First-principles data

compound	symmetry	case	theory	remark	result
CH3 adsorbed on the MeCp-precovered Ir(111) surface (1.9 MeCp/nm²)	-	1.61 nm² cell	optB88-vdW//rev-vdW-DF2	the same calculation in rev-vdW-DF2 missed its lab check on clean surfaces; the clean surface's cell may differ in width	change in adsorption energy from the clean surface (positive if weaker) -0.05 eV
CN* → C* + N* on O-precovered Mo(110) (10.7 O atoms/nm²)	-	1.12 nm² cell	RPBE//rev-vdW-DF2	not checked against measurements; the layer rearranges into a higher form than its reference, and a lower one may exist; the layer has a lower arrangement that the search missed	reaction energy (each species adsorbed separately) -0.65 eV
wurtzite-type Al0.75Sc0.25N with boron substituted on 12.5% of the cation sites	-	stress-free, one quasi-random Al30Sc12B6N48 cell	r2SCAN meta-GGA	-	longitudinal sound speed along c at open circuit 9.34 km/s
InGaZnO4 in a low-density amorphous state at 4.75 g/cm³	-	O atom (bonded to 1 Ga and 3 Zn; 3.54 Å from the defect) at interstitial H (charge -1; as a hydroxyl; nearest metals Zn at 2.5 Å, Zn at 2.5 Å, Zn at 3.2 Å, Ga at 3.6 Å and In at 3.6 Å)	r2SCAN meta-GGA	such values missed their lab check; a learned potential made the glass; metals trap two of the electrons, and in HSE06 such forms are almost never as stable as charge +1; the sign means little, as η is near 1	quadrupole coupling C_Q of ¹⁷O -2.50 MHz; field-gradient asymmetry η 0.92
the aqueous cleavage of the Si-N bond of Si(NHSiH3)(NH2)2-NH2 (a cluster model of silicon nitride) by HF with H3O⁺	-	3 further explicit waters, etchant at 1 mol/L, its parts already together, associative path	LC-ωPBE-D3(BJ)/SMD//B3LYP-D4	this method missed its lab check	Gibbs energy of the reactant complex relative to the separated reactants (25 °C) -41.7 kJ/mol; Gibbs energy of the first transition state relative to the separated reactants (Si-O forms, 25 °C) -30.1 kJ/mol; Gibbs energy of the first intermediate relative to the separated reactants (adduct, 25 °C) -61.1 kJ/mol; Gibbs energy of the second intermediate relative to the separated reactants (adduct, 25 °C) -88.2 kJ/mol; Gibbs energy of the third transition state relative to the separated reactants (2 H transfers, 25 °C) -77.6 kJ/mol; Gibbs energy of the third intermediate relative to the separated reactants (adduct, 25 °C) -106.9 kJ/mol
gas-phase reaction Si(CH3)3(N(CH3)2) + SiH(OSiH3)3 → SiH(CH3)3 + Si(OSiH3)3(N(CH3)2)	-	second reactant: a molecular model of a hydride; surface modeled: silica	transition-state theory with Eckart tunneling on PW6B95-D3(BJ)//ωB97X-D3(BJ)	not checked against measurements	log10 of the rate constant in cm³ molecule⁻¹ s⁻¹ (100 °C, high-pressure limit) -31.3; log10 of the rate constant in cm³ molecule⁻¹ s⁻¹ (200 °C, high-pressure limit) -28.4; log10 of the rate constant in cm³ molecule⁻¹ s⁻¹ (300 °C, high-pressure limit) -26.4; log10 of the rate constant in cm³ molecule⁻¹ s⁻¹ (400 °C, high-pressure limit) -25.0
reaction CF3CF2CH3(g) → CH3CF2(g) + CF3(g)	-	parent molecule: 1,1,1,2,2-pentafluoropropane	ωB97M-V//ωB97X-D3(BJ)	not checked against measurements	bond dissociation energy at 0 K 4.16 eV
non-crystalline In-Zn oxide of metal composition In:Zn = 1:5	-	Zn atom (bonded to 4 O; 3.23 Å from the defect) at an O vacancy holding one H (charge -1; as H on metal; the missing O was bonded to 4 Zn; nearest metals Zn at 1.8 Å, Zn at 1.9 Å, Zn at 2.4 Å, Zn at 2.6 Å and Zn at 3.2 Å)	LAK on r2SCAN geometries	such values missed their lab check; a learned potential made the glass; it may ionize in a larger cell; metals trap two of the electrons, and in HSE06 such forms are almost never as stable as charge +1	quadrupole coupling C_Q of ⁶⁷Zn 21.1 MHz
substrate-free ZrO2 film 3 cation layers thick, cut parallel to the (110) plane of the tetragonal P42/nmc crystal	-	indexed on a 3.6 × 3.6 × 5.2 Å cell, bare	HSE06 on r2SCAN+rVV10 geometries	not checked against measurements; the film left that phase as it relaxed, and what it became depends on the search	excess energy per surface area (mean of both faces, relative to the crystal) 1.200 J/m²; energy relative to the bulk monoclinic (P21/c) phase 755.6 meV per cation; magnitude of the difference between its faces' vacuum levels 0.01 eV
hydroxylated monoclinic HfO2(-111) with 2.3 terminal OH, 2.3 bridging OH and 2.3 H2O per nm², with WCl5 adsorbed	-	coverage 0.76 per nm², intact	r2SCAN+rVV10	a bond of the surface opens	deformation energy of the surface 4.18 eV; deformation energy of the adsorbate 1.92 eV; interaction energy of the deformed adsorbate and surface -9.34 eV; nonlocal dispersion term of the adsorption energy -0.61 eV; zero-point energy change on adsorption 0.03 eV; highest harmonic wavenumber of the adsorbate 376 cm-1
gaseous RuCpI	-	-	ωB97X-D3(BJ)	-	dipole moment 4.69 D
(0001) face of bare ruthenium	-	ordered monolayer of the carboxylic acid C7H6O2 (R-COOH → RCOO* + ½ H2, R = phenyl), 4.54 molecules per nm², 2 per cell	r2SCAN+rVV10 on rev-vdW-DF2 geometries	this kind of calculation missed its lab check; such changes were mostly too negative	change in work function on coating -1.84 eV
amorphous Ta2O5 with 4.7 OH/nm²	-	reaction O-H* + Ru(dmpd)2 → O-Ru(dmpd)* + Hdmpd (Ru(dmpd)2 = bis(2,4-dimethylpentadienyl)ruthenium), 1.27 nm² cell, gas at 10 Pa	transition-state theory on r2SCAN+rVV10	this method missed its lab check on sticking probabilities; a higher saddle may lie on the way; an upper limit; one patch of a glass that a learned potential made; the slab has a lower form	Arrhenius activation energy of the reaction from the adsorbed state (250 °C) 0.48 eV; log10 of the prefactor of the reaction from the adsorbed state in s⁻¹ (250 °C) 12.5; log10 of the rate constant of the reaction from the adsorbed state in s⁻¹ (250 °C) 8.0; log10 of the reaction probability per collision (250 °C) -0.2
Ni2Si (dinickel silicide)	Pnma, No. 62	V_Ni–F complex, the lowest of the inequivalent Ni sites, F next to 1 Si	r2SCAN meta-GGA	-	vibrational energy ħω of F in the fixed host (lowest of three modes) 22 meV; vibrational energy ħω of F in the fixed host (middle of three modes) 28 meV; vibrational energy ħω of F in the fixed host (highest of three modes) 58 meV
the reaction Al(N(CH3)2)(Cp)* → Al(Cp)* + N(CH3)2* on Al-terminated θ-CuAl2(001)	-	-	r2SCAN+rVV10//rev-vdW-DF2	this method puts whole depositions too far uphill	reaction energy (each species adsorbed separately) 0.36 eV
transition state of the gas-phase silylation WH2Cp2 + SiH4 → WH(SiH3)Cp2 + H2	-	singlet path	ωB97X-D3(BJ)	-	magnitude of the imaginary frequency 1059 cm-1; H-Si distance (additional bond between the two reactants) 1.77 Å; H-Si Mayer bond order (additional bond between the two reactants) 0.25; total Hirshfeld charge on the first reactant's atoms 0.42 e
4H-SiC	P63mc	interstitial F, 4H polytype, charge -1, no free-carrier scattering, 1e20 defects/cm³, 300 K, relaxation-time approximation	r2SCAN + T-matrix and Boltzmann transport	this method missed its lab check on dopants that give free carriers; the defect's scattering is probably a little low	phonon frequency (below which 50% of the heat is carried) 4.0 THz; phonon mean free path (below which 50% of the heat is carried) 930 nm
missing oxygen atom near the interface of o-Hf0.5Zr0.5O2(100) on a-SiO2	-	3.0 Å into the amorphous SiO2 from interface 1, at a site bonded to 2 Si	HSE06 hybrid DFT	one site in one model; a metastable level; this method missed its lab check	transition level above valence band of orthorhombic Hf0.5Zr0.5O2 (+2/+1) 2.83 eV; transition level below conduction band of orthorhombic Hf0.5Zr0.5O2 (+2/+1) 2.74 eV; transition level above valence band of amorphous SiO2 (+2/+1) 3.32 eV; transition level below conduction band of amorphous SiO2 (+2/+1) 4.15 eV; transition level above valence band of orthorhombic Hf0.5Zr0.5O2 (+1/0) 1.89 eV; transition level below conduction band of orthorhombic Hf0.5Zr0.5O2 (+1/0) 3.68 eV
near-interface N vacancy in SiO2/Si3N4	-	2.4 Å into the amorphous Si3N4 from interface 2, at a site bonded to 3 Si	HSE06 hybrid DFT	one site in one model	net spin moment (charge state -1) 0.00 μB; shortest distance across the vacancy, Si-Si (charge state -1) 2.30 Å
Zn substituting for Si at the (011) twin boundary in C54 TiSi2	-	3.53 solute atoms per nm², with a the shortest axis and c the longest	PBEsol + Landauer transport	the same calculation in r2SCAN missed its lab check on pure metals' clean boundaries; may not be converged	specific resistance added to the clean boundary's 0.703 fΩ m²; specific resistance 1.49 fΩ m²; mean electron reflection probability 47.6 %; Landauer conductance per area 0.3201 ×10¹⁵ S/m²
loss of one H atom from adsorbed CH3NH to the Al/Ni-terminated NiAl(110) surface, leaving CH3N* and H*	-	-	rev-vdW-DF2	this method missed its lab check	activation barrier from the adsorbed reactant 0.81 eV
2H-MoSe2	P63/mmc	interstitial Ru	HSE06 hybrid DFT	a lower state may be missing; a charge may not be stable; this method missed its lab check	lowest stable charge -2 e
Ni3Sn	Pmmn, No. 59	with the a axis shorter than b	r2SCAN + Boltzmann transport	this method missed its lab check	electron mean free path at 295 K, as ρλ over the phonon-limited resistivity (along a) 12.7 nm; electron mean free path at 295 K, as ρλ over the phonon-limited resistivity (along b) 13.7 nm; electron mean free path at 295 K, as ρλ over the phonon-limited resistivity (along c) 12.8 nm; current-weighted electron mean free path at 295 K (along a) 13.7 nm; current-weighted electron mean free path at 295 K (along b) 14.3 nm; current-weighted electron mean free path at 295 K (along c) 13.7 nm
A15 Mo3Sn	Pm-3n	-	r2SCAN + Boltzmann transport	this method missed its lab check	phonon-limited resistivity at 295 K 17.7 μΩ cm; phonon-limited resistivity at 373 K 22.9 μΩ cm; phonon-limited resistivity at 673 K 42.5 μΩ cm